Simulation summary

Calculations on an O atom (bonded to 1 In and 3 Zn; 3.43 Å from the defect) at interstitial H (charge -1; as a hydroxyl; nearest metals Zn at 2.3 Å, Zn at 2.6 Å, Zn at 2.6 Å, In at 2.7 Å and Zn at 2.9 Å) in amorphous InGaZnO4 generated with a cooling rate of 3 K/ps with DFT-r2SCAN (remark: such values missed their lab check; a learned potential made the glass; metals trap two of the electrons, and in HSE06 such forms are almost never as stable as charge +1; includes a lasting rearrangement of the glass) yield a C_Q(¹⁷O) of 3.22 MHz and a quadrupolar asymmetry of 0.57.